r2SCAN gives tetragonal BiAlAu₆ (space group No. 123) a width of the energy range where the principal components of Re ε differ in sign of 0.00 eV and a ⟨ε2^inter⟩ (800–2500 nm) of 61. r2SCAN predicts that monoclinic Al₅Ni₂ (space group No. 15) has a width of the energy range where the principal components of Re ε differ in sign of 0.00 eV and a ⟨ε2^inter⟩ (800–2500 nm) of 43. r2SCAN predicts that tetragonal AuPt₃Ca₂Ge₄ (space group No. 115) has a width of the energy range where the principal components of Re ε differ in sign of 0.00 eV and a ⟨ε2^inter⟩ (800–2500 nm) of 39. r2SCAN gives rhombohedral W₅Ti₂ (space group No. 166) a width of the energy range where the principal components of Re ε differ in sign of 0.00 eV and a ⟨ε2^inter⟩ (800–2500 nm) of 44. r2SCAN gives SrRuAgP (space group P4/nmm) a width of the energy range where the principal components of Re ε differ in sign of 0.00 eV and a ⟨ε2^inter⟩ (800–2500 nm) of 20. r2SCAN gives orthorhombic Zn₅PtCa₆ (space group No. 65) a width of the energy range where the principal components of Re ε differ in sign of 0.00 eV and a ⟨ε2^inter⟩ (800–2500 nm) of 16. r2SCAN predicts that CaZnGa (space group P63/mmc) has a width of the energy range where the principal components of Re ε differ in sign of 0.00 eV and a ⟨ε2^inter⟩ (800–2500 nm) of 30. r2SCAN predicts that monoclinic LaCa₅S₆ (space group No. 12) has a width of the energy range where the principal components of Re ε differ in sign of 0.00 eV and a ⟨ε2^inter⟩ (800–2500 nm) of 0.10. r2SCAN gives orthorhombic AuGeTe (space group No. 29) a width of the energy range where the principal components of Re ε differ in sign of 0.00 eV and a ⟨ε2^inter⟩ (800–2500 nm) of 31. r2SCAN gives orthorhombic Zn₂Au₃Ba₃ (space group No. 63) a width of the energy range where the principal components of Re ε differ in sign of 0.00 eV and a ⟨ε2^inter⟩ (800–2500 nm) of 36. r2SCAN gives trigonal Al₃Ga₂Zn₄ (space group No. 156) a width of the energy range where the principal components of Re ε differ in sign of 0.00 eV and a ⟨ε2^inter⟩ (800–2500 nm) of 88. r2SCAN gives tetragonal Ir₂TaScLa (space group No. 119) a width of the energy range where the principal components of Re ε differ in sign of 0.00 eV and a ⟨ε2^inter⟩ (800–2500 nm) of 34.